First-principles data

With DFT (r2SCAN), we obtain for a Mo-on-Ru substitution (MoRu) in Sc₃Ru₂Co (space group C2/m) (1 out of 8) an average DOS within approximately ±0.4 eV of the Fermi level of 0.639 states/eV per atom. With SCAN, we obtain for an Au-on-Cu substitution (AuCu) in CuAl₅ (space group P3̄m1) (1 out of 4) an average DOS within approximately ±0.4 eV of the Fermi level of 0.385 states/eV per atom.